{"compound": "GaMg₂Zr", "space_group": "I4/mmm, no. 139", "system": "on the lattice of ZrIn2Ga", "method": "DFT (PBEsol)", "density of states within about 0.2 eV of the Fermi level [states/eV per atom]": 1.060, "mean Fermi velocity [10⁵ m/s]": 3.026}
{"compound": "Mn₆CrHf₅", "space_group": "Immm, no. 71", "method": "DFT (PBEsol)", "remark": "doubtful", "density of states within about 0.4 eV of the Fermi level [states/eV per atom]": 0.987, "spin polarisation near the Fermi level [%]": -42.40, "largest spin moment on one atom [μB]": 1.165}